Simulation summary

Task: estimate the optPBE-vdW result for TeSe2 (C2) ([010] axis strained by +1.6%, remaining dimensions unchanged) (remark: doubtful: it relaxed to a cell whose proportions differ from the given one's by over 8%).
Answer: energy relative to the unstrained cell 0.465 meV/atom and uniaxial stress, positive in tension 0.365 GPa

Q: What does PET-MAD-S 1.6 (machine-learned potential) give for NbNiPt (C2/c) ((001)-plane biaxial strain: +4.5%, cell clamped out of plane)?
A: The energy relative to the unstrained cell is 82.24 meV/atom and the mean in-plane stress, positive in tension is 17.99 GPa.

Q: What does DFT-LDA give for ScTaO4 (scandium orthotantalate) (I-4m2) (uniaxially strained by -0.75% along [001])?
A: The energy relative to the unstrained cell is 0.410 meV/atom and the uniaxial stress, positive in tension is -1.005 GPa.

Q: What does rev-vdW-DF2 give for LaAgCdSb2 (P3m1) (+3% shear strain between [11-20] and [1-100])?
A: The energy relative to the unstrained cell is 2.216 meV/atom and the shear stress is 0.835 GPa.

Task: estimate the BEEF-vdW result for Cs3KLi2P2 (Pm) ([001], [010] shear strain component = +3.38%).
Answer: energy relative to the unstrained cell 0.767 meV/atom and shear stress 0.192 GPa

Q: What does r2SCAN meta-GGA give for Cu2ZnI4 (I-42m) (+2% uniaxial strain along [100], other dimensions held)?
A: The energy relative to the unstrained cell is 1.261 meV/atom and the uniaxial stress, positive in tension is 0.630 GPa.

Q: What does DFT-LDA give for cubic dicalcium silicide ([001] axis strained by +4.5%, remaining dimensions unchanged)?
A: The energy relative to the unstrained cell is 15.23 meV/atom and the uniaxial stress, positive in tension is 3.763 GPa.

Task: estimate the HSE06 hybrid DFT result for YRu2GeSi (I4mm) (+1% biaxial strain in the (001) plane).
Answer: energy relative to the unstrained cell 3.311 meV/atom and mean in-plane stress, positive in tension 3.140 GPa

Q: What does r2SCAN meta-GGA give for LiNbO3-type zinc metagermanate (uniaxially strained by -1% along [11-20])?
A: The energy relative to the unstrained cell is 1.000 meV/atom and the uniaxial stress, positive in tension is -3.354 GPa.

Q: What does HSE06 hybrid DFT give for Ge2Sn3 (R3m) ((0001)-plane biaxial strain: +4.5%, cell clamped out of plane)?
A: The energy relative to the unstrained cell is 43.54 meV/atom and the mean in-plane stress, positive in tension is 4.540 GPa.

Q: What does DFT (PBEsol) give for Si3GeC6 (Cm) (+0.75% biaxial strain parallel to (100))?
A: The energy relative to the unstrained cell is 1.693 meV/atom and the mean in-plane stress, positive in tension is 3.559 GPa.

Task: estimate the rigid-ion Morse (force field) result for tetragonal BaTiO3 (P4mm) (-2.4% biaxial strain in the (110) plane, other dimensions held) (remark: doubtful).
Answer: energy relative to the unstrained cell 19.73 meV/atom and mean in-plane stress, positive in tension -10.89 GPa

Task: estimate the DFT-LDA result for In3Al3NP5 (P3m1) ([1-100] axis strained by +1.5%, remaining dimensions unchanged).
Answer: energy relative to the unstrained cell 2.027 meV/atom and uniaxial stress, positive in tension 2.107 GPa

Task: estimate the r2SCAN meta-GGA result for Ga3AlPAs3 (Amm2) (+0.75% biaxial strain parallel to (001)).
Answer: energy relative to the unstrained cell 0.988 meV/atom and mean in-plane stress, positive in tension 0.944 GPa

Task: estimate the r2SCAN meta-GGA result for Al3GaC2O2 (Fmm2) (uniaxially strained by +1.6% along [010]).
Answer: energy relative to the unstrained cell 2.062 meV/atom and uniaxial stress, positive in tension 3.582 GPa

Task: estimate the EAM (force field) result for TaMo6 (R-3m) (-1% biaxial strain parallel to (0001)).
Answer: energy relative to the unstrained cell 4.207 meV/atom and mean in-plane stress, positive in tension -4.255 GPa